formula & symmetry & case & method & remark & result \\
\hline
amorphous ternary oxide containing indium and gallium in a mole ratio of 1 to 1 & - & O atom (bonded to 2 In and 2 Ga; 3.57 Å from the defect) at an O vacancy (charge +2; the missing O was bonded to 3 In and 1 Ga; nearest metals In at 2.4 Å, In at 2.5 Å, Ga at 2.7 Å, In at 2.7 Å and Ga at 3.2 Å) & LAK on r2SCAN geometries & such values missed their lab check; a learned potential made the glass; the structure isn't a minimum in HSE06 & electric quadrupole coupling constant C_Q of the O-17 nucleus 2.32 MHz \\
the reactant complex of the gas-phase protolysis Ga(C2H5)(NH2)2 + NH3 → Ga(NH2)3 + C2H6 & - & singlet & PW6B95-D3(BJ)//ωB97X-D3(BJ) & not checked against measurements & enthalpy relative to the separated reactants at 298 K -51.2 kJ/mol \\
diamond cubic Si & Fd-3m & Pt on Si's site next to interstitial Si, net spin 1 μB at charge +1 and 0 μB at charge 0 & HSE & it has rearranged away from the named sites & ΔQ (+1/0) 1.20 amu^½ Å; largest single-atom relaxation between charge states +1 and 0 0.09 Å \\
Ge4Se3S & P-1 & Sr on Ge's site, an ordered alloy, on the 2i site with 1 S + 2 Se neighbours at a mean 2.53 Å & HSE & - & single stable charge state of the dopant 0.00 e \\